DFT results

With optB86b-vdW on r²SCAN geometries, we obtain for W migration by the vacancy mechanism in TiN in Fm-3m (on Ti's site, paired with a vacancy of Ti, rich limits set by the pure elements or spontaneous vacancies, ignoring other compounds) (remark: the same calculation in r2SCAN missed its lab check; diffusion in real samples may be far faster) an activation energy of diffusion with equilibrium vacancies (Ti-rich) of 6.73 eV and an activation energy of diffusion with equilibrium vacancies (N-rich) of 4.22 eV.
Calculations on germanium diffusion by exchange with a vacancy in ScAl3 in Pm-3m, No. 221 (on Al's site, paired with a vacancy of Al, rich limits set by the pure elements or spontaneous vacancies, ignoring other compounds) with RPBE on r²SCAN geometries (remark: the same calculation in r2SCAN missed its lab check; diffusion in real samples may be far faster) yield an activation energy of diffusion with equilibrium vacancies (Al-rich) of 2.15 eV and an activation energy of diffusion with equilibrium vacancies (Sc-rich) of 1.57 eV.
With DFT (r2SCAN), we obtain for cobalt diffusion by exchange with a vacancy in ZrN in Fm-3m, No. 225 (on N's site, paired with a vacancy of N, rich limits set by the pure elements or spontaneous vacancies, ignoring other compounds) (remark: this method missed its lab check; diffusion in real samples may be far faster) an activation energy of diffusion with equilibrium vacancies (Zr-rich) of 2.96 eV and an activation energy of diffusion with equilibrium vacancies (N-rich) of 5.18 eV.
With DFT (r2SCAN), we obtain for germanium diffusion by exchange with a vacancy in Al3Ti in I4/mmm, No. 139 (on Al's site, paired with a vacancy of Al, rich limits set by the pure elements or spontaneous vacancies, ignoring other compounds) (remark: this method missed its lab check; an upper bound; diffusion in real samples may be far faster) an activation energy of diffusion with equilibrium vacancies (Ti-rich) of 2.93 eV and an activation energy of diffusion with equilibrium vacancies (Al-rich) of 3.51 eV.
Calculations on nickel diffusion by exchange with a vacancy in Mo2C in Pbcn, No. 60 (on Mo's site, paired with a vacancy of Mo, axes a < c < b, rich limits set by the pure elements or spontaneous vacancies, ignoring other compounds) with optB86b-vdW on r²SCAN geometries (remark: the same calculation in r2SCAN missed its lab check; a lower path may be missing; diffusion in real samples may be far faster) yield an activation energy of diffusion with equilibrium vacancies (Mo-rich) of 5.08 eV and an activation energy of diffusion with equilibrium vacancies (C-rich) of 4.80 eV.
Calculations on Ru migration by the vacancy mechanism in NbN in P-6m2 (on N's site, paired with a vacancy of N, rich limits set by the pure elements or spontaneous vacancies, ignoring other compounds) with PBEsol on r²SCAN geometries (remark: the same calculation in r2SCAN missed its lab check; may not be converged with the cell's size; a lower path may be missing; diffusion in real samples may be far faster) yield an activation energy of diffusion with equilibrium vacancies (Nb-rich) of 3.32 eV and an activation energy of diffusion with equilibrium vacancies (N-rich) of 5.98 eV.
With optB86b-vdW on r²SCAN geometries, we obtain for magnesium diffusion by exchange with a vacancy in TaSi2 in P6222, No. 180 (on Si's site, paired with a vacancy of Si, rich limits set by the pure elements or spontaneous vacancies, ignoring other compounds) (remark: the same calculation in r2SCAN missed its lab check; diffusion in real samples may be far faster) an activation energy of diffusion with equilibrium vacancies (Ta-rich) of 2.10 eV and an activation energy of diffusion with equilibrium vacancies (Si-rich) of 2.78 eV.
Calculations on platinum diffusion by exchange with a vacancy in TiSi2 in Fddd, No. 70 (on Si's site, paired with a vacancy of Si, axes a < b < c, rich limits set by the pure elements or spontaneous vacancies, ignoring other compounds) with RPBE on r²SCAN geometries (remark: the same calculation in r2SCAN missed its lab check; an upper bound; diffusion in real samples may be far faster) yield an activation energy of diffusion with equilibrium vacancies (Ti-rich) of 1.80 eV and an activation energy of diffusion with equilibrium vacancies (Si-rich) of 2.58 eV.
Calculations on Pt migration by the vacancy mechanism in RuAl in Pm-3m (on Al's site, paired with a vacancy of Al, rich limits set by the pure elements or spontaneous vacancies, ignoring other compounds) with PBEsol on r²SCAN geometries (remark: the same calculation in r2SCAN missed its lab check; a lower, disordered structure isn't counted; a structure wasn't relaxed in its final electronic state; an upper bound; the vacancy wasn't relaxed in its final electronic state; diffusion in real samples may be far faster) yield an activation energy of diffusion with equilibrium vacancies (Ru-rich) of 5.62 eV and an activation energy of diffusion with equilibrium vacancies (Al-rich) of 6.87 eV.
Calculations on tin diffusion by exchange with a vacancy in MoSi2 in I4/mmm, No. 139 (on Si's site, paired with a vacancy of Si, rich limits set by the pure elements or spontaneous vacancies, ignoring other compounds) with DFT (r2SCAN) (remark: this method missed its lab check; may not be converged with the cell's size; diffusion in real samples may be far faster) yield an activation energy of diffusion with equilibrium vacancies (Mo-rich) of 2.01 eV and an activation energy of diffusion with equilibrium vacancies (Si-rich) of 2.71 eV.
With optB86b-vdW on r²SCAN geometries, we obtain for sodium diffusion by exchange with a vacancy in Mo in Im-3m, No. 229 (on Mo's site, paired with a vacancy of Mo) (remark: the same calculation in r2SCAN missed its lab check on differences between solutes) an activation energy of diffusion with equilibrium vacancies of 3.86 eV and an activation energy of diffusion at a fixed vacancy concentration of 0.97 eV.
Calculations on Pt migration by the vacancy mechanism in HfN in Fm-3m (on Hf's site, paired with a vacancy of Hf, rich limits set by the pure elements or spontaneous vacancies, ignoring other compounds) with PBEsol on r²SCAN geometries (remark: the same calculation in r2SCAN missed its lab check; diffusion in real samples may be far faster) yield an activation energy of diffusion with equilibrium vacancies (Hf-rich) of 4.86 eV and an activation energy of diffusion with equilibrium vacancies (N-rich) of 2.96 eV.
With PBEsol on r²SCAN geometries, we obtain for silver diffusion by exchange with a vacancy in MoN in Pnma, No. 62 (on Mo's site, paired with a vacancy of Mo, axes b < c < a, rich limits set by the pure elements or spontaneous vacancies, ignoring other compounds) (remark: the same calculation in r2SCAN missed its lab check; the perfect host can distort, which makes this less sure; a structure wasn't relaxed in its final electronic state; diffusion in real samples may be far faster) an activation energy of diffusion with equilibrium vacancies (Mo-rich) of 3.82 eV and an activation energy of diffusion with equilibrium vacancies (N-rich) of 2.75 eV.
Calculations on Au migration by the vacancy mechanism in WSi2 in I4/mmm (on Si's site, paired with a vacancy of Si, rich limits set by the pure elements or spontaneous vacancies, ignoring other compounds) with optB86b-vdW on r²SCAN geometries (remark: the same calculation in r2SCAN missed its lab check; may not be converged with the cell's size; diffusion in real samples may be far faster) yield an activation energy of diffusion with equilibrium vacancies (W-rich) of 2.26 eV and an activation energy of diffusion with equilibrium vacancies (Si-rich) of 2.72 eV.
With DFT (r2SCAN), we obtain for aluminum diffusion by exchange with a vacancy in Re in P63/mmc, No. 194 (on Re's site, paired with a vacancy of Re) (remark: this method missed its lab check on differences between solutes) an activation energy of diffusion with equilibrium vacancies of 4.79 eV and an activation energy of diffusion at a fixed vacancy concentration of 1.54 eV.
With DFT (r2SCAN), we obtain for Cu migration by the vacancy mechanism in MoP in P-6m2 (on P's site, paired with a vacancy of P, rich limits set by the pure elements or spontaneous vacancies, ignoring other compounds) (remark: this method missed its lab check; diffusion in real samples may be far faster) an activation energy of diffusion with equilibrium vacancies (Mo-rich) of 3.73 eV and an activation energy of diffusion with equilibrium vacancies (P-rich) of 5.14 eV.
Calculations on copper diffusion by exchange with a vacancy in TaN in P-6m2, No. 187 (on Ta's site, paired with a vacancy of Ta, rich limits set by the pure elements or spontaneous vacancies, ignoring other compounds) with RPBE on r²SCAN geometries (remark: the same calculation in r2SCAN missed its lab check; diffusion in real samples may be far faster) yield an activation energy of diffusion with equilibrium vacancies (Ta-rich) of 5.27 eV and an activation energy of diffusion with equilibrium vacancies (N-rich) of 3.39 eV.
With PBEsol on r²SCAN geometries, we obtain for ruthenium diffusion by exchange with a vacancy in WC in P-6m2, No. 187 (on C's site, paired with a vacancy of C, rich limits set by the pure elements or spontaneous vacancies, ignoring other compounds) (remark: the same calculation in r2SCAN missed its lab check; an upper bound; diffusion in real samples may be far faster) an activation energy of diffusion with equilibrium vacancies (W-rich) of 4.41 eV and an activation energy of diffusion with equilibrium vacancies (C-rich) of 4.90 eV.
With optB86b-vdW on r²SCAN geometries, we obtain for diffusion of the Si_N-V_N complex in AlTiN2 in I41/amd, No. 141 (an ordered alloy) (remark: the same calculation in r2SCAN missed its lab check; diffusion in real samples may be far faster) an activation energy of diffusion with equilibrium vacancies (against N2) of 6.50 eV.
With PBEsol on r²SCAN geometries, we obtain for diffusion of the W_Ta-V_Ta complex in Ta4N3 in I4/mmm, No. 139 (an ordered alloy, rich limits set by the pure elements or spontaneous vacancies, ignoring other compounds) (remark: the same calculation in r2SCAN missed its lab check; a lower path may be missing; diffusion in real samples may be far faster) an activation energy of diffusion with equilibrium vacancies (Ta-rich) of 4.99 eV and an activation energy of diffusion with equilibrium vacancies (N-rich) of 3.98 eV.
Calculations on ruthenium diffusion by exchange with a vacancy in Ta in Im-3m, No. 229 (on Ta's site, paired with a vacancy of Ta) with RPBE on r²SCAN geometries (remark: the same calculation in r2SCAN missed its lab check on differences between solutes) yield an activation energy of diffusion with equilibrium vacancies of 4.46 eV and an activation energy of diffusion at a fixed vacancy concentration of 1.51 eV.
With optB86b-vdW on r²SCAN geometries, we obtain for tungsten diffusion by exchange with a vacancy in Ti5Si3 in P63/mcm, No. 193 (on Ti's site, paired with a vacancy of Ti, rich limits set by the pure elements or spontaneous vacancies, ignoring other compounds) (remark: the same calculation in r2SCAN missed its lab check; diffusion in real samples may be far faster) an activation energy of diffusion with equilibrium vacancies (Ti-rich) of 5.82 eV and an activation energy of diffusion with equilibrium vacancies (Si-rich) of 4.58 eV.
Calculations on palladium diffusion by exchange with a vacancy in AlNi in Pm-3m, No. 221 (on Al's site, paired with a vacancy of Al, rich limits set by the pure elements or spontaneous vacancies, ignoring other compounds) with DFT (r2SCAN) (remark: this method missed its lab check; an upper bound; diffusion in real samples may be far faster) yield an activation energy of diffusion with equilibrium vacancies (Ni-rich) of 3.04 eV and an activation energy of diffusion with equilibrium vacancies (Al-rich) of 4.10 eV.
Calculations on sodium diffusion by exchange with a vacancy in Ir in Fm-3m, No. 225 (on Ir's site, paired with a vacancy of Ir) with DFT (r2SCAN) (remark: this method missed its lab check on differences between solutes) yield an activation energy of diffusion with equilibrium vacancies of 4.11 eV and an activation energy of diffusion at a fixed vacancy concentration of 2.46 eV.
With PBEsol on r²SCAN geometries, we obtain for titanium diffusion by exchange with a vacancy in TaC in Fm-3m, No. 225 (on Ta's site, paired with a vacancy of Ta, rich limits set by the pure elements or spontaneous vacancies, ignoring other compounds) (remark: the same calculation in r2SCAN missed its lab check; diffusion in real samples may be far faster) an activation energy of diffusion with equilibrium vacancies (Ta-rich) of 8.96 eV and an activation energy of diffusion with equilibrium vacancies (C-rich) of 8.53 eV.
With RPBE on r²SCAN geometries, we obtain for tin diffusion by exchange with a vacancy in CoSi2 in Fm-3m, No. 225 (on Si's site, paired with a vacancy of Si, rich limits set by the pure elements or spontaneous vacancies, ignoring other compounds) (remark: the same calculation in r2SCAN missed its lab check; a structure wasn't relaxed in its final electronic state; diffusion in real samples may be far faster) an activation energy of diffusion with equilibrium vacancies (Co-rich) of 2.48 eV and an activation energy of diffusion with equilibrium vacancies (Si-rich) of 3.09 eV.
Calculations on Cu migration by the vacancy mechanism in NiSi in Pnma (on Si's site, paired with a vacancy of Si, axes b < a < c, rich limits set by the pure elements or spontaneous vacancies, ignoring other compounds) with RPBE on r²SCAN geometries (remark: the same calculation in r2SCAN missed its lab check; diffusion in real samples may be far faster) yield an activation energy of diffusion with equilibrium vacancies (Ni-rich) of 1.79 eV and an activation energy of diffusion with equilibrium vacancies (Si-rich) of 2.71 eV.
Calculations on W migration by the vacancy mechanism in Ti in P63/mmc (on Ti's site, paired with a vacancy of Ti) with optB86b-vdW on r²SCAN geometries (remark: the same calculation in r2SCAN missed its lab check on differences between solutes; a lower path may be missing) yield an activation energy of diffusion with equilibrium vacancies of 2.61 eV and an activation energy of diffusion at a fixed vacancy concentration of 0.43 eV.
With PBEsol on r²SCAN geometries, we obtain for molybdenum diffusion by exchange with a vacancy in W in Im-3m, No. 229 (on W's site, paired with a vacancy of W) (remark: the same calculation in r2SCAN missed its lab check on differences between solutes) an activation energy of diffusion with equilibrium vacancies of 5.14 eV and an activation energy of diffusion at a fixed vacancy concentration of 1.72 eV.
Calculations on cobalt diffusion by exchange with a vacancy in Nb in Im-3m, No. 229 (on Nb's site, paired with a vacancy of Nb) with DFT (r2SCAN) (remark: this method missed its lab check on differences between solutes) yield an activation energy of diffusion with equilibrium vacancies of 3.94 eV and an activation energy of diffusion at a fixed vacancy concentration of 1.15 eV.
Calculations on molybdenum diffusion by exchange with a vacancy in AlTi2N in P63/mmc, No. 194 (on Al's site, paired with a vacancy of Al) with DFT (r2SCAN) (remark: this method missed its lab check; diffusion in real samples may be far faster) yield an activation energy of diffusion with equilibrium vacancies (against bulk Al) of 4.30 eV.
With optB86b-vdW on r²SCAN geometries, we obtain for copper diffusion by exchange with a vacancy in TiC in Fm-3m, No. 225 (on C's site, paired with a vacancy of C, rich limits set by the pure elements or spontaneous vacancies, ignoring other compounds) (remark: the same calculation in r2SCAN missed its lab check; diffusion in real samples may be far faster) an activation energy of diffusion with equilibrium vacancies (Ti-rich) of 2.62 eV and an activation energy of diffusion with equilibrium vacancies (C-rich) of 3.48 eV.